DFT results

We ran r²SCAN on InTi4N3 [P-6m2] and found that its current spin polarisation (positive for majority spin) is 0.0 %, its ω$_{p}$,min over all directions is 1.13 eV, its ω$_{p}$ (maximum over directions) is 1.81 eV, its ρλ product is 52.8 10⁻¹⁶ Ω m², its resistivity–mean free path product along the most favorable axis is 41.4 10⁻¹⁶ Ω m² and its ρ × λ (worst-case axis) is 117.2 10⁻¹⁶ Ω m². When Cs2TiWN4 [I-4] is calculated with r²SCAN, the cell volume per atom is 20 A^3/atom. We ran r²SCAN on trigonal Al$_{6}$P$_{8}$SiY [P3m1] and found that its cell volume per atom is 21 A^3/atom. We ran GGA-PBE on hexagonal BNb$_{2}$P [P6$_{3}$/mmc] and found that its cell volume per atom is 14 A^3/atom. When cubic KO$_{6}$OsSc [F$\bar{4}$3m] is calculated with r²SCAN, the cell volume per atom is 14 A^3/atom. We ran the Bethe-Salpeter equation (on r²SCAN's bands) on trigonal BrFPt [P3m1] and found that its S$_{1}$ exciton binding energy (BSE) is 1.012 eV, its first bright exciton energy above S$_{1}$ is 471 meV, its total oscillator strength f$_{tot}$ of the first bright exciton is 0.14 per nm³, its polarization-maximized oscillator strength of the lowest bright excitonic transition is 0.2 per nm³ and its singlet–triplet exchange splitting of the lowest exciton is 340.7 meV. When tetragonal Li$_{4}$MgN$_{4}$W [I$\bar{4}$] is calculated with a learned potential, on a structure that the potential relaxed and DFT didn't, the volume after relaxation with a machine-learning interatomic potential instead of DFT is 10.69 A^3/atom, the formation energy from a machine-learning potential on its own relaxed structure without DFT relaxation is -0.680 eV per atom and the energy relative to competing phases from a machine-learning potential, on a geometry optimized with the potential but not with DFT is 175 meV atom⁻¹. When rhombohedral AlB$_{2}$LuO$_{6}$ [R$\bar{3}$] is calculated with r²SCAN, the E$_{form}$ is -3.1 eV per atom. We ran r²SCAN on rhombohedral Bi$_{3}$KO$_{6}$ [R3] and found that its ion-clamped dielectric constant is 6.07, its frequency of the lowest-lying optic mode at the zone centre is 71 1/cm, its wavenumber of the highest vibrational mode at the Brillouin zone center with TO–LO splitting is 613 1/cm and its average frequency ω$_{avg}$ of the polar lattice vibrations is 114 1/cm. We ran Boltzmann equation in r²SCAN on cubic AsPPt [P2$_{1}$3] (temperature: 300) and found that its Tr(κ$_{L}$)/3 (r2SCAN, T = 300 K) is 45.2 W m-1 K-1, its minimum principal component of κ$_{ph}$(300 K) from the BTE at the r²SCAN level is 45.22 W m-1 K-1, its r2SCAN Boltzmann-transport lattice thermal conductivity anisotropy (highest/lowest direction) at room temperature is 1.00, its mean ratio of phonon line width to phonon frequency at room temperature (DFT-BTE, r2SCAN) is 0.2 % and its coherence fraction κ$_{C}$/(κ$_{P}$ + κ$_{C}$) at room temperature from r2SCAN BTE calculations is 0.0 %. When Tl₂HgSnTe₄ [I-42m, no. 121] is calculated with HSE, the calculated band-gap energy is 0.5 eV. When triclinic Cl$_{2}$NbSe$_{2}$ [P$\bar{1}$] is calculated with the static χ⁽²⁾, static, by perturbation theory, the static SHG d$_{max}$ (parallel polarizations) is 0.00 pm/V and the powder-averaged static SHG coefficient is 0.00 pm/V.